DFT results

Ga3AlSb3As in Pm by r2SCAN -> average bond length from Sb to its 4 closest atoms 2.641 angstrom, average bond length from As to its 4 closest atoms 2.529 angstrom
Ga₃Al₂Bi₃Sb₂ in C2 by r2SCAN -> average bond length from Sb to its 4 closest atoms 2.673 angstrom, average bond length from Bi to its 4 closest atoms 2.746 angstrom
InGa₃Sb₂As₂ in Pm by r2SCAN -> average bond length from Sb to its 4 closest atoms 2.680 angstrom, average bond length from As to its 4 closest atoms 2.535 angstrom
ScAl₄Sb₂P₃ in P1 by PBEsol -> average bond length from Sb to its 4 closest atoms 2.690 angstrom